First-principles data

Q: What does GGA-PBEsol give for neutral nickel on the copper site (next to 8 Cu and 2 Ni) in LaNiCu<sub>11</sub> (P-1, #2) (26-atom host supercell)?
A: The density of states N(E) averaged over approximately E<sub>F</sub> ± 0.4 eV is 0.431 states/eV per atom.

Task: estimate the HISS result for a niobium-for-titanium substitution in SrTiSn<sub>3</sub> (P6<sub>3</sub>/mmc, #194) (site fraction 1/6).
Answer: density of states N(E) averaged over approximately E<sub>F</sub> ± 0.4 eV 0.364 states/eV per atom

Q: What does GGA-PBEsol give for Mg<sub>14</sub>CoGe<sub>13</sub>O<sub>42</sub> (R3, #146)?
A: The largest atomic spin magnetic moment is 0.739 μ_B.

Q: What does M06-SX give for Sn substituting for Cr in ScIn2CrO6 (R3) (1 in 4) (remark: doubtful: the moment doesn't fit the electron count, so bands are partly filled on this k-mesh)?
A: The theoretical widest DOS gap near the Fermi level E<sub>F</sub> is 3.489 eV, the theoretical E<sub>LUMO</sub> − E<sub>HOMO</sub> is 0.000 eV, the total spin moment m<sub>s</sub> of the cell is 9 μ_B and the largest atomic spin magnetic moment is 2.989 μ_B.

Q: What does GGA-PBEsol give for an yttrium-for-zirconium substitution in Hf<sub>6</sub>Zr<sub>2</sub>Mn (P-62m, #189) (site fraction 1/6)?
A: The substitution energy E<sub>sub</sub> is 0.55 eV.

Q: What does PET-OMat-S (machine-learned potential) give for diniobium carbide (Nb<sub>2</sub>C) (P-3m1, #164)?
A: The elastic modulus C<sub>44</sub> is 61.97 GPa, the ν<sub>VRH</sub> is 0.326, the polycrystalline longitudinal sound velocity is 6.489 km/s, the S-wave velocity of the polycrystalline material is 3.298 km/s and the Debye temperature Θ<sub>D</sub> from the average sound velocity is 453.3 K.
In the lab, NbC0.5 (alloy, rhombic) shows a Debye temperature of 662 K (calorimetric).

Q: What does SOGGA give for a neutral native rubidium interstitial in Rb<sub>2</sub>MnSe<sub>2</sub> (Ibam, #72) (30-atom host supercell) (remark: not the ground state; doubtful: the moment doesn't fit the electron count, so bands are partly filled on this k-mesh)?
A: The total spin moment m<sub>s</sub> of the cell is 29.11 μ_B and the largest atomic spin magnetic moment is 4.184 μ_B.

Q: What does GGA-PBEsol give for a neutral vacancy on the fluorine sublattice (5-fold site) in Cs<sub>2</sub>InF<sub>5</sub> (P4/mmm, #123) (32-atom host supercell)?
A: The total spin moment m<sub>s</sub> of the cell is 1 μ_B and the largest atomic spin magnetic moment is 0.138 μ_B.